Computed values

compound	case	method	remark	shortest Ga-Cl bond distance [angstrom]	length of the longest gallium–chlorine bond [angstrom]	shortest Ga–O_surf bond distance [angstrom]	max. Ga-O bond length (adsorbate-substrate) [angstrom]	z coordinate relative to the highest non-hydrogen atom of the slab without adsorbate [angstrom]
amorphous InGaZnO₄ bearing 6.9 OH groups per square nanometer	Ga atom (in Cl2Ga; bonded to 2 Cl, and to 2 O of the surface) of reacted GaCl3 (split into Cl2Ga (on O) and Cl (on Zn)), adsorbate coverage of 0.86 per nm²	r2SCAN+rVV10	one small patch, and a learned potential made the glass; the surface is metastable, as it has a lower form; other products may be lower	2.12	2.17	1.87	1.90	0.5